{"formula": "vacancy-compensated Y-doped HfO2 in the antipolar Pbca structure, 6.25% Y on cation sites, 1.56% V_O on O sites", "case": "Hf30Y2O63 SQS supercell, one configuration, matched to the polar phase's (111) plane at -2% biaxial strain, own lowest-energy orientation", "xc": "HSE06 on r²SCAN+rVV10 geometries", "remark": "not checked against measurements", "computed band gap (counting any defect levels) [eV]": 5.49}
{"formula": "4H-SiC", "case": "Mg_Si-C_i, 4H polytype, charge -1, spin 1/2, on the quasi-cubic site of Si, about Cs symmetry, nucleus: C with 4 Si at 1.88 to 1.91 Å, 2.7 Å from the atom with the most spin, mean of 2 alike", "xc": "HSE06", "¹³C hyperfine tensor eigenvalue with the smallest absolute value [MHz]": 47.4, "intermediate-magnitude principal value of the ¹³C hyperfine tensor [MHz]": 47.7, "largest-magnitude principal component of the carbon-13 HFC tensor [MHz]": 61.1, "part of the ¹³C hyperfine constant a_iso due to core-electron spin polarization [MHz]": -3.75}
{"formula": "Si2H6 + Cl → SiH3SiH2 + HCl reaction with all species adsorbed on Si/Ti-terminated Ti5Si3(0001)", "xc": "r²SCAN+rVV10//rev-vdW-DF2", "remark": "not checked against measurements; run without spin, with rev-vdW-DF2's change with spin added; the program warned about an electronic state", "ΔE_rxn (species adsorbed separately) [eV]": 2.37}
{"formula": "dissociation of adsorbed SiH4 into adsorbed SiH3 and H on the Ni-covered, Si-terminated NiSi2(111) surface (13.0 Ni nm⁻²)", "case": "A = 1.15 nm²", "xc": "RPBE//rev-vdW-DF2", "remark": "not checked against measurements", "ΔE_rxn (species adsorbed separately) [eV]": -0.31}
{"formula": "ZB GaAs", "case": "B_Ga-H_i, charge +1, Cs symmetry, local vibrational mode: the 2nd highest of 6, shared by the defect's B and H", "xc": "HSE06 at r²SCAN's lattice", "remark": "the structure may be metastable in r2SCAN", "harmonic vibrational frequency (64-site supercell, single k-point) [1/cm]": 638}
{"formula": "a-Zr2Al2O7", "case": "one Kr atom, in the limiting constriction of one cell, whose centre lies 1.89 Å from the nearest atom of the undistorted network, shortest contact 2.47 Å for Kr···O", "xc": "PBE0-D3(BJ) on r²SCAN+rVV10 geometries", "remark": "not checked against measurements; a learned potential made the glass; bonds of the glass change; a lower path may be missing", "gas permeation barrier, taken as the maximum insertion energy along the easiest path through the glass with respect to the free gas [eV]": 5.75, "bottleneck energy of the easiest diffusion path through the glass, relative to the most stable site [eV]": 4.24}
{"formula": "α-Al2O3", "sg": "R-3c", "case": "C on O's site next to Si on Al's site, charge +1, spin 1, about C1 symmetry, nucleus: O with 4 Al at 1.85 to 2.03 Å, 2.58 Å from the atom with the most spin", "xc": "HSE06", "PAW-sphere p spin population of the atom [electrons]": 0.055}
{"formula": "bond cleavage in SiH4* to yield SiH3* and H* on Mo(110) with an acetylacetonate adlayer of 1.7 ligands nm⁻²", "case": "1.75 nm² cell, acac: acetylacetonate", "xc": "harmonic transition-state theory on r²SCAN+rVV10//rev-vdW-DF2", "remark": "the same calculation in rev-vdW-DF2 missed its lab check on clean surfaces' barriers; the search may have missed a lower arrangement of the layer; no saddle, as the path falls straight to the products", "log10 of the probability of reaction per impinging gas molecule at 300 °C, provided the layer does not block it": 0.0}
{"formula": "Si0.5Ge0.5(100) 2×1 with a single F bonded to each dimer atom", "case": "etch step F2(g) → F (on a further Ge) + F (on a further Si), with the surface's Ge-Si parted (the first reaction of F2 near the Si-Ge back bond of (*Ge)SiF3; once the site has reacted with 2 F2), near the site: one Ge atom starts bonded to Si at 2.36, Ge at 2.43, Ge at 2.44, Ge at 2.45 Å, 1.22 nm² cell", "xc": "r²SCAN+rVV10", "remark": "one random arrangement of the alloy; the saddle may be that of another motion", "F···F separation in the transition state, a bond that is broken [angstrom]": 1.40, "lower-bound estimate of the imaginary harmonic frequency at the transition state [1/cm]": 48}
{"formula": "amorphous In-Ga-Zn oxide (In:Ga:Zn = 2:3:1)", "case": "O atom (bonded to 2 In and 1 Ga; to 3 In and 1 Ga without the defect; 2.07 Å from the defect) at an O vacancy (charge +2; the missing O was bonded to 3 In and 1 Ga; nearest metals In at 2.4 Å, In at 2.4 Å, In at 2.5 Å, Ga at 2.6 Å and Ga at 2.6 Å)", "xc": "HSE06 on r²SCAN geometries", "remark": "such values missed their lab check; a learned potential made the glass; includes a lasting rearrangement of the glass", "¹⁷O quadrupole coupling constant (C_Q) [MHz]": 5.35}
{"formula": "O_i near the SiO2/4H-SiC interface on the polar c-plane faces", "case": "a-SiO2 on 4H-SiC(000-1), C face, interface 2, 3.9 Å into the SiO2, neighbours 2 Si at q = 0, 2 Si at q = -2", "xc": "HSE06", "remark": "one site in one model; its rebonding leaves an atom further out short of a bond; the defect moves or rebonds away from this site; this method missed its lab check", "isotropic C-13 hyperfine coupling of the atom with the largest spin density, charge state -1 [MHz]": 103.2}
{"formula": "cubic HfN", "sg": "Fm-3m", "case": "suspended (111)-oriented film, 0.39 nm in thickness,, 3 atomic layers, symmetric Hf termination", "xc": "PBEsol on rescaled r²SCAN geometries", "highest atom-resolved magnetic moment [Bohr magnetons]": 0.17, "minimum local magnetic moment (negative if antiparallel to the largest) [Bohr magnetons]": 0.00, "Σμ_i over all atoms in the 3-atom cell [Bohr magnetons]": 0.34}
{"formula": "thermal atomic layer deposition of Rh on Rh(111) using [RhCl(PF3)2]2, NH3 and H2, pulsed in that order", "case": "doses: 10 Pa for 2 s then 100 Pa for 10 s then 100 Pa for 10 s, with 5 s purges", "xc": "a mean-field microkinetic model on r²SCAN+rVV10//rev-vdW-DF2 (worse than guessing on published processes)", "remark": "this model missed its lab check; the slab's lower magnetic state isn't used; self-limited growth, with solid Rh2P favoured; not yet steady", "net Rh gain per ALD cycle at a substrate temperature of 400 °C [atoms/nm²]": 1.7}
{"formula": "aqueous cleavage of the Ge-O bond of Ge(GeH3)2(OH)-OGeH3 (a cluster model of germanium's native oxide) by H2O2 (keeping its O-O bond)", "case": "3 extra explicit H2O, [etchant] = 1 M, associative pathway", "xc": "r²SCAN-D4/SMD//B3LYP-D4", "remark": "this method missed its lab check; the change with temperature is unreliable", "base-10 logarithm of the per-bond Eyring rate in s⁻¹ at 80 °C and an etchant concentration of 1 mol L⁻¹": 0.9}
{"formula": "substitutional aluminum at the Hf site in the 180° polarization domain wall lying on (010) in Pca2_1 HfO2", "case": "tetragonal pattern maintained, polar layers aligned, -2% biaxial strain orthogonal to the polar axis, defect charge q = -1, located at (0, 0, 0) of the non-polar parent cell, one defect per 52 Å² of wall", "xc": "r²SCAN on r²SCAN+rVV10 geometries", "remark": "not checked against measurements; uncorrected for its images' field, which can attract the wall", "absolute energy difference between the two domains [eV]": 0.000}
{"formula": "amorphous In2O3", "case": "O atom (neighbours In at 2.05 Å (which has 6 O), In at 2.05 Å (5 O), In at 2.15 Å (6 O)), non-defective cell, melt-quench realization 6, spectrum broadened by 1 eV, photon energies calibrated using the experimental ZnO peak", "xc": "LAK with a full core hole on r²SCAN geometries", "remark": "not checked against measurements; a learned potential made the glass", "O K-edge XAS peak cross-section (1st of 3 peaks) [Mb]": 0.79, "peak absorption cross section at the oxygen K edge (2nd peak out of 3) [Mb]": 0.88, "O K-edge absorption cross section at the 3rd of 3 peaks [Mb]": 0.48}
{"formula": "adsorbate-free cubic-phase TaN(100) with structural distortion", "case": "surface Ta atom (bonded to 5 N, and to Cl and Mo of the adsorbate; 0.4 Å below the adsorbate-free surface's top heavy atom; one of 2 alike) beside intact adsorbed MoCl5, surface coverage 0.65 nm⁻²", "xc": "PBEsol ΔSCF on r²SCAN+rVV10 geometries", "remark": "its lab check passed, but had no case like this; the thin slab distorts; the surface is metastable, as it has a lower form; may be in another magnetic state; the slab is probably too thin, so it may be 0.4 eV off; its calibration, in a metal, may not carry over", "Ta 4f7/2 binding energy (referenced to the Fermi level, calibrated to one measured line) [eV]": 23.92}
{"formula": "cubic CdSe", "sg": "F-43m", "case": "(111) face, stepped cleavage, slab 21.2 Å thick, in-plane lattice vectors of 8.67 and 8.67 Å at 60° to each other, selenium atom 1.04 Å deeper than the top atom of one face", "xc": "r2SCAN", "remark": "may depend on the slab's thickness", "Bader charge [e]": -0.83, "shortest selenium-cadmium distance [angstrom]": 2.616}
{"formula": "interstitial O near the interface of amorphous La2O3 on amorphous SiO2", "case": "1.8 Å into the amorphous La2O3 from interface 1, bonded to 4 La at charge +2, bonded to 4 La at charge -2", "xc": "TASK", "remark": "one site in one model; includes a wider rearrangement of the stack; the defect moves or rebonds away from this site; not converged with the cell's size; the same calculation in HSE06 missed its lab check", "trap energy ET − EV for the 0/-2 transition, with respect to the a-La2O3 valence band [eV]": 0.89}
{"formula": "cubic V", "sg": "Im-3m", "case": "tensile loading in the [100] direction, uniaxial stress state", "xc": "r2SCAN", "effective elastic modulus of the slowest sound wave at tensile strain ε = 5% [GPa]": 3.7}
{"formula": "beta-Ga2O3 (010) (clean surface)", "case": "surface O atom (bonded to 2 Ga, and to Hf of the adsorbate; 0.5 Å above the adsorbate-free surface's top heavy atom) beside intact adsorbed HfCl4, surface coverage 0.73 nm⁻²", "xc": "r²SCAN on r²SCAN+rVV10 geometries", "remark": "the surface is metastable, as it has a lower form; at best metastable, as a reacted form is lower; a bond of the surface opens", "Bader charge on O in the ground state [e]": -1.28, "net Bader charge of the core-ionized oxygen atom, core-hole charge included [e]": -0.79}
{"formula": "rock salt MgO", "case": "N_O-V_O, charge state 0, total spin 1/2, approximate point group C2v", "xc": "HSE06", "sum of Mg atomic spin populations [electrons]": 0.74, "sum of N atomic spin populations [electrons]": 0.05, "sum of O atomic spin populations [electrons]": 0.20}
{"formula": "the gas-phase ligand exchange MoO2(CH3)Cl + Al(CH3)3 → MoO2(CH3)2 + Al(CH3)2Cl", "xc": "PW6B95-D3(BJ)//ωB97X-D3(BJ)", "remark": "not checked against measurements; the saddle lies below the separated products; part of the path wasn't followed, so the barrier may be higher", "enthalpy of the singlet transition state relative to the separated reactants at 298 K [kJ mol⁻¹]": -50.0}
{"formula": "amorphous In-Ga-Zn oxide (In:Ga:Zn = 1:1:2)", "case": "O atom (bonded to 1 In, 1 Ga and 1 Zn; 3.72 Å from the defect) at interstitial H (charge +1; as a hydroxyl; nearest metals Zn at 2.4 Å, Zn at 2.4 Å, Zn at 2.5 Å, In at 2.7 Å and Zn at 2.8 Å)", "xc": "HSE06 on r²SCAN geometries", "remark": "such values missed their lab check; a learned potential made the glass; includes a lasting rearrangement of the glass", "¹⁷O quadrupole coupling constant (C_Q) [MHz]": 5.14}